Calculated properties

- Hf3Se8Ta (#10), two-dimensional structure, 1 ML: MS-B86bl density of states within about 0.2 eV of the Fermi energy 0.292 states/eV per atom
- Pd2GeSi (P21): HSE density of states within about 0.2 eV of the Fermi energy 0.220 states/eV per atom